Calculated properties

Calculations on the W-O pair (W on Al's site and interstitial O) in Al [#225] (108-site cell, d_pair = 4.31 Å, 1 host neighbor in common, CN(O–Al) = 4) with RPBE on rescaled r2SCAN geometries (remark: not checked against measurements; takes r2SCAN's k-mesh correction, which is too large for this functional; may not be converged with the k-mesh) yield an E_bind (> 0 attractive, < 0 repulsive) of 0.085 eV.
With RPBE + dilute-defect thermodynamics, we obtain for V_Al in Al₃Y [#194] (remark: the same calculation in r2SCAN missed its lab check on diffusion in compounds) an effective defect formation energy E_f,eff from the local Arrhenius slope of concentration at 300 °C, stoichiometric compound of 1.44 eV, an effective formation energy at 300 °C with 0.2 at.% excess Al of 1.80 eV and an effective formation energy at 300 °C with 0.2 at.% excess Y of 0.79 eV.
With r2SCAN+rVV10, we obtain for the ligand transfer F* + SOCl2 → Cl* + SOFCl, which hands Cl to a top Hf atom (originally bonded to 5 F and 3 O) on F-covered monoclinic HfO₂(1̄11), 18.3 F atoms/nm² (surface unit cell of 1.31 nm²) (remark: the starting site has a lower form; the surface is metastable, as it has a lower form) a ZPE correction to the adsorption energy before reaction of 0.04 eV.
Calculations on the band of the Si-H stretch of SiH bonded to three Si (one mode per cell) at the reacting site after the step SiH2CH3* → SiH* + CH4(g) (at two bonded surface atoms (Si-SiH2CH3 and Si-H)) on H/Si(110) (H-capped everywhere but the reacting site) (1.3 nm² supercell) with DFT-PBEsol (remark: not checked against measurements; the product may have lower forms) yield an infrared band strength per cell for out-of-plane polarisation of 4.1 km/mol.
Calculations on the gas-phase dissociative electron attachment e⁻ + GaMe2Et → GaMeEt + CH3⁻ with B2GP-PLYP-D3(BJ)//ωB97X-D3(BJ) (remark: not checked against measurements) yield a thermodynamic energy threshold E_thr at 0 K of 3.20 eV.
With ωB97M-V//ωB97X-D3(BJ), we obtain for the electron-attachment-induced fragmentation of vapor-phase WOBr₄ into WBr₄⁻ and neutral O (remark: not checked against measurements; unsure, as CCSD(T) disagrees) a thermodynamic energy threshold E_thr at 0 K of 3.14 eV.
Calculations on the reaction Mo(CO)6 → Mo(CO)5* + CO (neutral ligand's displacement) on β-Si₃N₄(0001) substrate with reactive-site densities of 6.0 NH₂/nm² and 6.0 NH/nm² (surface cell area 1.50 nm²) with HSE06-D3(BJ)//r2SCAN+rVV10 (remark: not checked against measurements) yield an adsorption energy before reaction (negative if bound) of -0.48 eV, an energy of reaction between isolated reactants and isolated products of 0.16 eV, an energy of reaction from isolated reactants to isolated products, at the best site identified of -0.08 eV, an energy of the adsorbed products relative to the separated reactants, before desorption of 0.02 eV and an energy needed to release the adsorbed product into the gas phase of 0.14 eV.
With scalar-relativistic MP2, we obtain for an isolated pair of neutral Ca and Lu atoms (lowest electronic state found, head-on collision, by centre-of-mass energy) (remark: not checked against measurements; less sure, as one determinant describes the pair poorly) a distance of closest approach r0 at E = 3 eV of 2.184 Å.
Calculations on the aqueous conversion of [MoO3Cl2(H2O)]²⁻ (distorted octahedral, singlet) to [MoO2Cl2(OH)2]²⁻ (octahedral, singlet) (H₂O(l) used to balance the equation) with ωB97M-V/SMD//B3LYP-D4 with no outer waters (remark: not checked against measurements) yield a standard Gibbs energy change at 25 °C of -2.7 kJ/mol.
Calculations on an O atom (bonded to 1 Ga and 3 Zn; to 1 In, 1 Ga and 2 Zn without the defect; 3.33 Å from the defect) at interstitial H (charge +1; as a hydroxyl; nearest metals Ga at 2.3 Å, Zn at 2.5 Å, In at 2.6 Å, In at 2.9 Å and Ga at 2.9 Å) in amorphous 1:3:6 indium-gallium-zinc oxide with HSE06 on r2SCAN geometries (remark: such values missed their lab check; a learned potential made the glass) yield a ¹⁷O NMR quadrupolar coupling parameter C_Q of -2.82 MHz.
With HSE06-D3(BJ)//r2SCAN+rVV10, we obtain for the reaction Zn(CH3)2(g) → ZnCH3* + CH3* (dissociative adsorption; ZnCH3 goes to the As atom and CH3 to the Ga atom) at two bonded surface atoms (bare Ga and bare As) on clean GaAs(110) surface (surface cell area 1.35 nm²) (remark: not checked against measurements) an adsorption energy before reaction (negative if bound) of -0.66 eV and an E_rxn (product vs. separated reactants) of -1.57 eV.
Calculations on the gas-phase reaction SiH3(NEt2) → SiH4 + EtN=CHMe with r2SCAN-D4//PBE0-D3(BJ) (remark: not checked against measurements) yield a single-step enthalpy barrier at 298 K of 274.2 kJ/mol.
Calculations on AlMe3 adsorbed on bare Ni(100) (intact molecule, surface coverage 1.04 nm^-2) with r2SCAN+rVV10 (remark: this method missed its lab check; counts from the monomer, though the vapour can be largely dimers; at best metastable, as a reacted form is lower in r2SCAN+rVV10) yield an adsorption energy (negative if bound) of -2.17 eV.
With rev-vdW-DF2, we obtain for Rh(cyclo[CCHCHCHCH]) adsorbed on Al/Rh-terminated RhAl(110) a total net Bader charge summed over the adsorbate atoms of -0.95 e, a work function shift on adsorption at 1 adsorbate per 1.01 nm² of -0.73 eV and a highest harmonic vibrational frequency of the adsorbate of 3149 cm⁻¹.
Calculations on MoCp(CO)2(NO) adsorbed on Mo(110) precovered with 4.6 H per nm² (1.75 nm² surface supercell) with rev-vdW-DF2 yield a minimum Mo-Mo bond length between adsorbate and surface of 2.79 Å, a shortest C-Mo distance (adsorbate C, surface Mo) of 2.20 Å, a shortest O-Mo distance (adsorbate O, surface Mo) of 2.09 Å, a shortest N-Mo distance (adsorbate N, surface Mo) of 2.10 Å, a longest Mo–C bond in the adsorbed species of 2.35 Å and a d_C–C of the adsorbed species of 1.43 Å.
With transition-state theory on r2SCAN+rVV10, we obtain for the reaction Ru(chd)(CO)3 → Ru(chd)(CO)2* + CO (Ru(chd)(CO)3 = tricarbonyl(1,3-cyclohexadiene)ruthenium) at a full inhibitor layer of trimethoxy(propyl)silane (bound by Si(nPr)(OMe)3 + H* → SiC5H13O2* + CH4O; 2.8 per nm²) on OH-terminated amorphous SiO₂ (4.1 OH nm⁻²) (1.45 nm² supercell, gas pressure 10 Pa) (remark: not checked against measurements; from a constrained structure, not a true saddle; one patch of a glass that a learned potential made; the final products' energy is unknown; the slab has a lower form; with estimated vibrations) a log10 of the site-normalized net reaction rate in s⁻¹ at 150 °C, with competing channels neglected of -42.9, a log10 of the site-normalized net reaction rate in s⁻¹ at 250 °C, with competing channels neglected of -34.7 and a log10 of the site-normalized net reaction rate in s⁻¹ at 350 °C, with competing channels neglected of -29.2.
With r2SCAN+rVV10, we obtain for the tetragonal (P42/nmc) phase of Hf₀.₅Zr₀.₅O₂ doped with Sc on 12.5% of cation sites, with 3.12% of the O sites vacant for charge compensation (Hf₁₄Zr₁₄Sc₄O₆₂ SQS supercell, one configuration, matched to the polar phase's (111) plane at -2% biaxial strain, own lowest-energy orientation) an effective CN of O of 3.5 and an average length of bonds to O of 2.145 Å.
Calculations on polar orthorhombic (Pca21) ZrO2 with Si on 6.25% of the cation sites (clamped to the polar phase's (001) plane at +2% biaxial strain, in its own lowest orientation, one quasi-random Zr30Si2O64 cell) with DFT (LDA) (remark: not checked against measurements; the best-oriented polar phase is strongly distorted) yield an energy with respect to the monoclinic-phase film of 57.3 meV per formula unit.
Calculations on an interstitial O2 molecule in amorphous In-Ga-Zn oxide (In:Ga:Zn = 3:2:1) (at a site beside a void where it rests at charge 0 as a triplet O2 molecule, with O bonded to no metal, and O bonded to In at 2.58 Å) with DFT-r2SCAN (remark: a learned potential made the glass; not checked against measurements, and a related check on crystals missed; one site in one model) yield an effective correlation energy U of 0.37 eV.
Calculations on Al₀.₇₅Sc₀.₂₅N:Be,O (layered hexagonal, planarity enforced, Be = 4.17% of cations, O = 4.17% of anions) (σ = 0, single SQS configuration, Al₃₄Sc₁₂Be₂N₄₆O₂) with DFT (LDA) (remark: not checked against measurements) yield an E − Ewz of 76.1 meV per formula unit.
Calculations on an H atom (neighbours In at 1.86 Å (which has 4 O), In at 2.21 Å (5 O), In at 2.26 Å (4 O); nearest O at 2.46 and 2.70 Å) at an O vacancy holding two H (charge +2; as one H on metal and a hydroxyl; the missing O was bonded to 4 In; nearest metals In at 2.1 Å, In at 2.2 Å, In at 2.3 Å, In at 2.7 Å and In at 3.6 Å) in amorphous 4:1:1 indium-gallium-zinc oxide with DFT-r2SCAN (remark: such values missed their lab check, which had only other elements; a learned potential made the glass; includes a lasting rearrangement of the glass) yield a C_Q (e²qQ/h) of ²H of 0.035 MHz and a quadrupolar asymmetry of 0.51.
With r2SCAN+rVV10, we obtain for GaCl₃ on 1 ML fcc-site H preadsorbed on Ru(0001) (intact molecule, surface coverage 0.99 nm^-2) a shortest adsorbate–surface Ga–Ru distance of 2.74 Å and a largest Ga-Cl bond length change upon adsorption of 0.076 Å.
Calculations on the surface reaction Al(CH₃)₃_ads → Al(CH₃)₂_ads + CH₃_ads over W(110) with harmonic transition-state theory on rev-vdW-DF2 (remark: this method missed its lab check on barriers; the saddle is mainly another motion than the bond's breaking) yield a decadic logarithm of the forward rate coefficient in s⁻¹ at 200 °C of 12.3, a decadic logarithm of the forward rate coefficient in s⁻¹ at 300 °C of 12.4, a decadic logarithm of the forward rate coefficient in s⁻¹ at 400 °C of 12.6, a log10 of the backward rate constant in site⁻¹ s⁻¹ at 300 °C and unit coverages of 5.6 and a log10 of the probability of reaction per surface impingement from the gas at 300 °C of 0.0.
Calculations on an O atom (bonded to 2 Ga and 2 Zn; 2.58 Å from the defect) at an O vacancy holding one H (charge -1; as H on metal; the missing O was bonded to 3 Ga; nearest metals Ga at 1.8 Å, Ga at 2.4 Å, Ga at 2.5 Å, Ga at 2.6 Å and Zn at 3.0 Å) in amorphous ternary oxide containing gallium and zinc in a mole ratio of 2 to 1 with HSE06 on r2SCAN geometries (remark: such values missed their lab check; a learned potential made the glass; metals trap two of the electrons, and in HSE06 such forms are almost never as stable as charge +1) yield a ¹⁷O NMR quadrupolar coupling parameter C_Q of 2.73 MHz.
With DFT-r2SCAN, we obtain for AlN [#186] (wurtzite phase, strained uniaxially along the (101̄0) normal, zero transverse strain) a volumetric strain at a tensile strain of 18% of 18.0 %, a volumetric strain at a tensile strain of 19.5% of 19.5 % and a volumetric strain at a tensile strain of 21% of 21.0 %.
Calculations on a surface Co atom (bonded to 9 Co, and to C of the adsorbate; 0.1 Å above the adsorbate-free surface's top heavy atom; one of 3 alike) beside intact adsorbed benzene on adsorbate-free Co(0001) (areal coverage of 1.19 per square nanometer) with RPBE ΔSCF on r2SCAN+rVV10 geometries (remark: its lab check passed, but had no case like this; about the mean of a spin-split line) yield a Co 2p3/2 chemical shift referenced to the substrate's own Co 2p3/2 line of -0.11 eV.
Calculations on an O atom (in C8H8O2Ru; bonded to C; one of 2 alike) of the adsorbed product of the step Ru(chd)(CO)3 → Ru(chd)(CO)2* + CO (chd = 1,3-cyclohexadiene) on surface-hydroxylated (0001) α-Al₂O₃ (areal density of bridging OH = 15.3 nm⁻²) (areal coverage of 0.73 per square nanometer) with r2SCAN+rVV10 (remark: the product may have lower forms) yield a bond distance R(O–C) of 1.16 Å and a vertical distance above the highest heavy atom of the adsorbate-free surface of 2.8 Å.
With DFT-r2SCAN, we obtain for an In atom (bonded to 5 O; 2.96 Å from the defect) at interstitial H (charge -1; as H on metal; nearest metals Zn at 1.6 Å, Ga at 1.8 Å, In at 3.0 Å, In at 3.2 Å and Zn at 3.3 Å) in amorphous 2:1:1 indium-gallium-zinc oxide (remark: not checked against measurements; a learned potential made the glass; usually not the lowest form at this charge; without the cell's charged background, about 0.2 eV higher per unit of positive charge; with the core hole its sign may differ) a ΔEB(In 1s, initial state) with respect to the pristine-film In average of -0.23 eV and a defect-induced initial-state shift in the In 1s binding energy of the same atom of 0.08 eV.
Calculations on CaPt₅ [#191] with DFT-HSE06 (remark: not checked against measurements) yield a ballistic conductance per unit area across the (0001) plane of 0.743 ×10¹⁵ S/m², a ballistic conductance per unit area across the (101̄0) plane of 0.524 ×10¹⁵ S/m², a ballistic conductance per unit area across the (112̄0) plane of 0.536 ×10¹⁵ S/m², a ballistic conductance per unit area across the (101̄1) plane of 0.724 ×10¹⁵ S/m² and an average Sharvin conductance per unit area over all plane orientations of 0.657 ×10¹⁵ S/m².
With HSE06 at r2SCAN's lattice, we obtain for Hᵢ in wurtzite ZnO [#186] (charge +1, C3v symmetry, local vibrational mode: the highest of 3, mainly a stretch of O-H) a harmonic frequency ω of 3844 cm⁻¹.
With DD-PBE0 on HSE06 geometries, we obtain for C on N's site next to C on N's site in Si2N2O [Cmc21] (charge +1, spin 1/2, about C1 symmetry, nucleus: O with 2 Si at 1.61 to 1.63 Å, 2.82 Å from the atom with the most spin) (remark: this charge is never the stable one) a Fermi contact hyperfine coupling a_iso of ¹⁷O of -2.01 MHz, an anisotropic ¹⁷O hyperfine coupling constant b (A∥ = a + 2b) of -3.83 MHz, a nuclear quadrupole coupling constant of ¹⁷O of -5.13 MHz and an integrated spin magnetization in the atom's Voronoi volume of 0.019 electrons.
With r2SCAN+rVV10, we obtain for an Au atom adsorbed on divacancy-defective free-standing graphene (remark: this method missed its lab check) a binding energy at the most stable site, relative to the free atom (positive = bound) of 5.08 eV, an ETS − E_free atom for penetration through the sheet of -5.08 eV, a most favorable site energy measured from bulk gold of -1.27 eV, an energy relative to bulk Au at the transition state for passing through of -1.27 eV, a relative energy of the deepest site (zero: adatom on pristine sheet) of -4.58 eV and an energy of the penetration transition state referenced to the adatom on the pristine sheet of -4.58 eV.